- bare AlN(10-10), ordered monolayer of the carboxylic acid C7HF5O2 (R-COOH → RCOO* + H*, R = pentafluorophenyl, H* on a surface anion), 2.59 molecules per nm², 2 per cell: r2SCAN+rVV10 on rev-vdW-DF2 geometries (remark: this kind of calculation missed its lab check; such changes were mostly too negative) work function shift ΔΦ on coating (vacuum-level step, excluding band bending) -0.80 eV
- bare (0001)-oriented cobalt surface, ordered monolayer of the carboxylic acid C19H38O2 (R-COOH → RCOO* + ½ H2, R = octadecyl), 4.76 molecules per nm², 1 per cell: BEEF-vdW on rev-vdW-DF2 geometries (remark: this kind of calculation missed its lab check; such changes were mostly too negative) Φ_coated − Φ_uncoated -1.48 eV
- bare (110) surface of RuO2, ordered monolayer of the phosphonic acid C6H7O3P (R-PO(OH)2 → RPO3H* + H*, R = phenyl, H* on a surface anion), 3.4 molecules per nm², 2 per cell: BEEF-vdW on rev-vdW-DF2 geometries (remark: this kind of calculation missed its lab check; r2SCAN+rVV10's magnetism here may be an artefact; such changes were mostly too negative; without spin, though the layer may be magnetic) Φ_coated − Φ_uncoated -0.63 eV
- bare MgO(100), ordered monolayer of the thiol C18H38S (R-SH → RS* + H*, R = octadecyl, H* on a surface anion), 4.55 molecules per nm², 2 per cell: rev-vdW-DF2 (remark: this kind of calculation missed its lab check; such changes were mostly too negative; protons moved, so the layer isn't quite the equation's product) work function shift ΔΦ on coating (vacuum-level step, excluding band bending) 0.62 eV
- bare monoclinic ZrO2(-111), ordered monolayer of the carboxylic acid C7HF5O2 (R-COOH → RCOO* + H*, R = pentafluorophenyl, H* on a surface anion), 3.38 molecules per nm², 3 per cell: optB88-vdW on rev-vdW-DF2 geometries (remark: this kind of calculation missed its lab check; such changes were mostly too negative) work function shift ΔΦ on coating (vacuum-level step, excluding band bending) -0.11 eV
- bare ZnO(10-10) in the wurtzite structure, ordered monolayer of the carboxylic acid C9H18O2 (R-COOH → RCOO* + H*, R = octyl, H* on a surface anion), 3.98 molecules per nm², 2 per cell: r2SCAN+rVV10 on rev-vdW-DF2 geometries (remark: this kind of calculation missed its lab check; such changes were mostly too negative) work function shift ΔΦ on coating (vacuum-level step, excluding band bending) -0.62 eV
- rutile SnO2, clean (110) surface, ordered monolayer of the thiol C11H22S (R-SH → RS* + H*, R = undec-10-enyl, H* on a surface anion), 2.33 molecules per nm², 1 per cell: r2SCAN+rVV10 on rev-vdW-DF2 geometries (remark: this kind of calculation missed its lab check; sensitive to the slab's thickness; such changes were mostly too negative) work function shift ΔΦ on coating (vacuum-level step, excluding band bending) -0.89 eV
- bare Ag(111), ordered monolayer of the amine C10H6F17N (R-NH2 → RNH2*, R = 1H,1H,2H,2H-perfluorodecyl), 2.78 molecules per nm², 1 per cell: optB88-vdW on rev-vdW-DF2 geometries (remark: this kind of calculation missed its lab check; such changes were mostly too negative; noisy by about 0.05 eV) Φ_coated − Φ_uncoated -0.94 eV
- hydroxylated (1-102) surface of α-Al2O3, with 4.1 terminal and 4.1 bridging OH per square nanometre, ordered monolayer of the aminosilane C14H16F17NSi (O-H* + R-SiMe2(NMe2) → O-SiMe2R* + HNMe2, R = 1H,1H,2H,2H-perfluorodecyl), 2.05 molecules per nm², 1 per cell: rev-vdW-DF2 (remark: this kind of calculation missed its lab check; such changes were mostly too negative) work function shift ΔΦ on coating (vacuum-level step, excluding band bending) 0.51 eV
- bare tetragonal SrTiO3(001), SrO-ended, ordered monolayer of the carboxylic acid C5H10O2 (R-COOH → RCOO* + H*, R = butyl, H* on a surface anion), 4.95 molecules per nm², 3 per cell: optB88-vdW on rev-vdW-DF2 geometries (remark: this kind of calculation missed its lab check; such changes were mostly too negative) work function shift ΔΦ on coating (vacuum-level step, excluding band bending) 1.79 eV
- bare Au(111), ordered monolayer of the carboxylic acid C12H24O3 (R-COOH → RCOO* + ½ H2, R = 11-hydroxyundecyl), 4.58 molecules per nm², 1 per cell: rev-vdW-DF2 (remark: this kind of calculation missed its lab check; such changes were mostly too negative; without the herringbone reconstruction) Φ_coated − Φ_uncoated -0.53 eV
- bare CoSi2(111), ending in a Si-Co-Si trilayer, ordered monolayer of the amine C18H39N (R-NH2 → RNH2*, R = octadecyl), 5.47 molecules per nm², 2 per cell: r2SCAN+rVV10 on rev-vdW-DF2 geometries (remark: this kind of calculation missed its lab check; such changes were mostly too negative; not every molecule is bonded to the surface) Φ_coated − Φ_uncoated -3.10 eV
- bare (111)-oriented iridium surface, ordered monolayer of the phosphonic acid C12H27O3P (R-PO(OH)2 → RPO3* + H2, R = dodecyl), 5.24 molecules per nm², 1 per cell: r2SCAN+rVV10 on rev-vdW-DF2 geometries (remark: this kind of calculation missed its lab check; such changes were mostly too negative) Φ_coated − Φ_uncoated -1.94 eV
- bare m-HfO2(001) surface, ordered monolayer of the sulfonic acid C10H5F17O3S (R-SO3H → RSO3* + H*, R = 1H,1H,2H,2H-perfluorodecyl, H* on a surface anion), 2.53 molecules per nm², 2 per cell: BEEF-vdW on rev-vdW-DF2 geometries (remark: this kind of calculation missed its lab check; such changes were mostly too negative; the surface may rebuild to a lower form; includes a rearrangement of the surface) work function shift ΔΦ on coating (vacuum-level step, excluding band bending) -0.45 eV
- bare (111)-oriented rhodium surface, ordered monolayer of the carboxylic acid C3H6O2 (R-COOH → RCOO* + ½ H2, R = ethyl), 4.02 molecules per nm², 1 per cell: r2SCAN+rVV10 on rev-vdW-DF2 geometries (remark: this kind of calculation missed its lab check; such changes were mostly too negative) Φ_coated − Φ_uncoated -1.51 eV
- bare (110)-oriented molybdenum surface, ordered monolayer of the sulfonic acid C6H6O3S (R-SO3H → RSO3* + ½ H2, R = phenyl), 3.58 molecules per nm², 1 per cell: r2SCAN+rVV10 on rev-vdW-DF2 geometries (remark: this kind of calculation missed its lab check; such changes were mostly too negative) Φ_coated − Φ_uncoated -2.92 eV
- bare Al(111), ordered monolayer of the phosphonic acid C12H24F3O3P (R-PO(OH)2 → RPO3H* + ½ H2, R = 12,12,12-trifluorododecyl), 3.63 molecules per nm², 1 per cell: BEEF-vdW on rev-vdW-DF2 geometries (remark: this kind of calculation missed its lab check; such changes were mostly too negative; a thicker slab binds a little more weakly) Φ_coated − Φ_uncoated -0.79 eV
- bare (10-10) surface of GaN, ordered monolayer of the phosphonic acid C7H9O3P (R-PO(OH)2 → RPO3H* + H*, R = benzyl, H* on a surface anion), 4.06 molecules per nm², 2 per cell: r2SCAN+rVV10 on rev-vdW-DF2 geometries (remark: this kind of calculation missed its lab check; such changes were mostly too negative; protons moved, so the layer isn't quite the equation's product) work function shift ΔΦ on coating (vacuum-level step, excluding band bending) 0.73 eV
- bare (111)-oriented platinum surface, ordered monolayer of the alkyne C8H6 (R-C≡CH → RCC* + ½ H2, R = phenyl), 4.28 molecules per nm², 2 per cell: rev-vdW-DF2 (remark: this kind of calculation missed its lab check; such changes were mostly too negative) Φ_coated − Φ_uncoated -2.58 eV
- rutile TiO2, clean (110) surface, ordered monolayer of the alcohol C8H18O (R-OH → RO* + H*, R = octyl, H* on a surface anion), 2.61 molecules per nm², 1 per cell: r2SCAN+rVV10 on rev-vdW-DF2 geometries (remark: this kind of calculation missed its lab check; sensitive to the slab's thickness; such changes were mostly too negative) work function shift ΔΦ on coating (vacuum-level step, excluding band bending) -1.33 eV
- Si(111), with one OH on each top Si atom, ordered monolayer of the aminosilane C12H29NSi (O-H* + R-SiMe2(NMe2) → O-SiMe2R* + HNMe2, R = octyl), 3.13 molecules per nm², 2 per cell: rev-vdW-DF2 (remark: this kind of calculation missed its lab check; such changes were mostly too negative; includes a rearrangement of the surface) work function shift ΔΦ on coating (vacuum-level step, excluding band bending) -0.33 eV
- bare Cu(110), ordered monolayer of the phosphonic acid C18H39O3P (R-PO(OH)2 → RPO3H* + ½ H2, R = octadecyl), 4.46 molecules per nm², 2 per cell: BEEF-vdW on rev-vdW-DF2 geometries (remark: this kind of calculation missed its lab check; such changes were mostly too negative; a thicker slab binds a little more weakly) Φ_coated − Φ_uncoated -0.31 eV
- 4H-polytype SiC(0001) with every topmost Si atom bearing one OH, ordered monolayer of the aminosilane C15H33NSi (O-H* + R-SiMe2(NMe2) → O-SiMe2R* + HNMe2, R = undec-10-enyl), 2.04 molecules per nm², 1 per cell: rev-vdW-DF2 (remark: this kind of calculation missed its lab check; on the hexagonally stacked one of this polytype's two terraces; such changes were mostly too negative; the uncoated slab has two close forms, which differ in work function; the reference surface relaxed to a lower form) work function shift ΔΦ on coating (vacuum-level step, excluding band bending) -0.31 eV
- bare WC(0001), ending in W, ordered monolayer of the carboxylic acid C9H18O2 (R-COOH → RCOO* + ½ H2, R = octyl), 5.47 molecules per nm², 2 per cell: BEEF-vdW on rev-vdW-DF2 geometries (remark: this kind of calculation missed its lab check; such changes were mostly too negative) Φ_coated − Φ_uncoated -1.96 eV
- bare (0001)-oriented ruthenium surface, ordered monolayer of the sulfonic acid C6H6O3S (R-SO3H → RSO3* + ½ H2, R = phenyl), 4.54 molecules per nm², 2 per cell: rev-vdW-DF2 (remark: this kind of calculation missed its lab check; such changes were mostly too negative) Φ_coated − Φ_uncoated -3.04 eV
- (0001) face of α-quartz (SiO2) carrying 9.7 geminal silanol groups per square nanometre, ordered monolayer of the aminosilane C15H36N2Si (O-H* + R-SiMe2(NMe2) → O-SiMe2R* + HNMe2, R = 11-aminoundecyl), 1.95 molecules per nm², 2 per cell: rev-vdW-DF2 (remark: this kind of calculation missed its lab check; such changes were mostly too negative) work function shift ΔΦ on coating (vacuum-level step, excluding band bending) -0.86 eV
- clean θ-TaN(0001) slab terminated in Ta, ordered monolayer of the thiol C12H26S (R-SH → RS* + ½ H2, R = dodecyl), 3.84 molecules per nm², 2 per cell: rev-vdW-DF2 (remark: this kind of calculation missed its lab check; such changes were mostly too negative) Φ_coated − Φ_uncoated -1.89 eV
- bare (111)-oriented palladium surface, ordered monolayer of the phosphonic acid C10H6F17O3P (R-PO(OH)2 → RPO3H* + ½ H2, R = 1H,1H,2H,2H-perfluorodecyl), 3.81 molecules per nm², 1 per cell: optB88-vdW on rev-vdW-DF2 geometries (remark: this kind of calculation missed its lab check; r2SCAN+rVV10's magnetism here may be an artefact; such changes were mostly too negative; noisy by about 0.05 eV) Φ_coated − Φ_uncoated 0.77 eV
- bare (110) surface of RuAl, ordered monolayer of the carboxylic acid C13H10O2 (R-COOH → RCOO* + ½ H2, R = biphenyl-4-yl), 3.19 molecules per nm², 2 per cell: BEEF-vdW on rev-vdW-DF2 geometries (remark: this kind of calculation missed its lab check; r2SCAN+rVV10's magnetism here may be an artefact; such changes were mostly too negative) Φ_coated − Φ_uncoated -0.89 eV
- bare NiAl(110), ordered monolayer of the thiol C10H5F17S (R-SH → RS* + ½ H2, R = 1H,1H,2H,2H-perfluorodecyl), 2.89 molecules per nm², 1 per cell: optB88-vdW on rev-vdW-DF2 geometries (remark: this kind of calculation missed its lab check; such changes were mostly too negative; noisy by about 0.05 eV) Φ_coated − Φ_uncoated 0.00 eV
- bare (110)-oriented tantalum surface, ordered monolayer of the phosphonic acid C4H11O3P (R-PO(OH)2 → RPO3* + H2, R = butyl), 5.21 molecules per nm², 2 per cell: rev-vdW-DF2 (remark: this kind of calculation missed its lab check; such changes were mostly too negative) Φ_coated − Φ_uncoated -2.93 eV
- bare (100) surface of ZrN, ordered monolayer of the phosphonic acid C18H39O3P (R-PO(OH)2 → RPO3H* + ½ H2, R = octadecyl), 4.77 molecules per nm², 1 per cell: BEEF-vdW on rev-vdW-DF2 geometries (remark: this kind of calculation missed its lab check; such changes were mostly too negative) Φ_coated − Φ_uncoated 0.25 eV